First-principles data

## reduced-density amorphous InGaZnO4 (ρ = 5.24 g cm⁻³), Zn atom (bonded to 4 O; 3.34 Å from the defect) at an O vacancy (charge 0; the missing O was bonded to 2 In and 2 Zn; nearest metals In at 1.5 Å, Zn at 2.3 Å, In at 2.3 Å, Zn at 3.3 Å and Ga at 3.4 Å)
DFT (r2SCAN) results
remark: not checked against measurements; a learned potential made the glass; with the core hole its sign may differ
initial-state Zn 1s binding energy relative to the average for zinc in the defect-free film: 0.19 eV
Zn 1s BE shift (initial state only, same atom, defective minus pristine): 0.54 eV

## the reaction CH2NH* → CH2N* + H* on Al/Ir-terminated IrAl(110)
rev-vdW-DF2 results
breaking N-H bond distance at the TS: 1.35 Å
ν_imag of the transition state (magnitude, slab frozen): 1508 1/cm
Q_ads^TS (Bader, net): -0.81 e
ZPE correction to E_a,fwd: -0.20 eV

## Cl-covered Si0.5Ge0.5(100)(2×1) (two Cl per dimer, one on each atom), recoil ejection of GeCl from the surface, kick along the outward normal to the group GeCl as a whole, which has 2 Ge-Ge and 1 Ge-Si bonds to the surface and whose Ge lies 2.05 Å below the highest atom, 1.22 nm² cell at 0 K, one trajectory after a recoil of 7.011 eV
r2SCAN molecular dynamics results
F_restoring on GeCl at t = 171.98 fs: 0.74 eV/Å
F_restoring on GeCl at t = 215.7 fs: 0.35 eV/Å

## cubic Y2O3, Pt at an interstitial site
hybrid DFT (HSE06) results
remark: a further charge may be stable; a lower state may be missing; this method missed its lab check
highest thermodynamically stable charge state: 4 e

## hydrogen-covered 2×1 silicon (001) surface, band of the scissor of SiH2 bonded to two Si (one mode per cell) at the reacting site before the step H* + H* → H2(g) (with one atom from each of two neighbouring top atoms that aren't dimerised (SiH-H and GeH-H); each site atom also has an outer H), 2.4 nm² surface cell
rev-vdW-DF2 results
harmonic frequency: 881 1/cm

## one N atom in Ru(0001) (substitutional site, top surface layer), N displaced from the lattice site after relaxation
rev-vdW-DF2 results
remark: metastable, as the impurity lies lower away from the site
signed vertical distance of N above the clean slab's top atoms: 1.12 Å
shift of N from its lattice site: 2.26 Å
r(N–nearest Ru): 1.83 Å
Bader effective charge of N: -0.74 e
largest shift in a host atom's position: 0.12 Å

## diamond (C), substitutional Zr impurity, charge 0, atom: C with 3 C at 1.51 Å and 1 Zr at 2.11 Å, 2.1 Å from the defect
HSE06 ΔSCF on r2SCAN geometries results
remark: such values missed their lab check
ΔBE(C 1s) vs. defect-free bulk: -2.28 eV

## wurtzite GaN in P63mc, Cu on Ga's site, in its lowest form at each charge
DD-r2SCAN results
remark: not checked against measurements
Ω_rel for q = +1 with E_F at the valence-band maximum: 0.6 Å^3
relaxation volume for q = +1, E_F at the CBM: 6.6 Å^3
linear strain dependence of the formation energy under in-plane biaxial tension on (001), defect charge +1, Fermi level pinned at the valence band edge: -38 meV/%
strain sensitivity of the charged-state formation energy at the VBM, q = +1, uniaxial tensile stress along [100], signed per unit tensile strain: -13 meV/%

## amorphous In-Ga oxide (In:Ga = 2:1), In atom (bonded to 6 O; 2.59 Å from the defect) at interstitial H (charge -1; as a hydroxyl; nearest metals In at 2.5 Å, Ga at 2.5 Å, In at 2.6 Å, In at 2.6 Å and In at 2.9 Å)
DFT (r2SCAN) results
remark: such values missed their lab check, which had only other elements; a learned potential made the glass; it may ionize in a larger cell; metals trap two of the electrons, and in HSE06 such forms are almost never as stable as charge +1; includes a lasting rearrangement of the glass
¹¹⁵In nuclear quadrupole coupling constant (C_Q): -116 MHz
asymmetry parameter of the nuclear quadrupole interaction: 0.68

## amorphous SiO2 with 4.1 OH per nm², C atom (in a molecule with no bond to the surface; bonded to H, 2 C and Ru; one of 4 alike) of intact adsorbed tricarbonyl(1,3-cyclohexadiene)ruthenium, coverage 0.69 per nm²
r2SCAN ΔSCF on r2SCAN+rVV10 geometries results
remark: its lab check passed, but had no case like this; one small patch, and a learned potential made the glass; the surface is metastable, as it has a lower form
C 1s XPS peak position on a binding-energy scale zeroed at the adsorbate-free surface's vacuum level and calibrated with one measured line: 289.79 eV

## gas-phase reaction In(OiPr)3 → In(OH)(OiPr)2 + propene
CCSD(T)//PBE0-D3(BJ) results
remark: not checked against measurements
H_TS − H_reactants at 298 K, single step: 254.2 kJ mol⁻¹

## 4H-SiC in P63mc, no. 186, pair made of a Cl-on-C substitution and H at an interstitial site, 4H polytype, charge 0, Cs symmetry, local vibrational mode: the 3rd highest of 3, a bend or wag of H across its bond to Si
DFT (r2SCAN) results
harmonic frequency shift on replacing the defect's hydrogen with deuterium: -363.5 1/cm
harmonic isotopic frequency ratio ω_H/ω_D (D substituted for the H atom of the defect): 1.348